First-principles data

formula, theory, depth of the first electron [eV], relaxation energy of the first electron [eV], optical depth of the first electron [eV], correlation energy U [eV], binding energy [eV]
3-fold V_O beside the dopant in Sc-doped polar HfO2 with Δμ(O) = −2 eV, "VASP (PBEsol, Makov-Payne)", 1.46, 0.993, 2.45, 0.416, 0.926